{"formula": "HCl attack on an Al(OH)2(H2O)-SbH2 cluster representing AlSb with Al–Sb bond rupture in aqueous medium", "case": "3 further explicit waters, etchant at 1 mol/L, its parts already together, a path on which the metal first binds the new group", "xc": "ωB97M-V/C-PCM//B3LYP-D4", "remark": "this method missed its lab check; the metal has fewer neighbors than in many solids, so may react far more easily than its film; the metal may hold too few waters; ωB97M-V's barriers on metals are below measured ones", "free energy of activation ΔG_act (25 °C, max. rise from reactants or any prior minimum) [kJ/mol]": 37.2, "lg(k/s⁻¹) per bond from Eyring theory at 25 °C and c(preassociated etchant) = 1 mol/L": 6.3}